Task: estimate the Boltzmann equation in the hybrid HSE06 result for La2CrO6 (C2/c).
Answer: coherence fraction κC/κL at room temperature (HSE06, BTE) 20.82 %, κL,max/κL,min at room temperature (HSE06, BTE) 2.04, phonon thermal conductivity κph in the direction where it is lowest, from the Boltzmann equation with HSE06 at room temperature 1.13 W/m-K, avg. phonon linewidth/frequency (300 K, BTE, HSE06) 4.46 % and κl,avg (HSE06, T = 300 K) 1.87 W/m-K

Q: What does DFT-r2SCAN give for Zn4OS3 (P-43m)?
A: The atomic volume is 17.4 Å³/atom.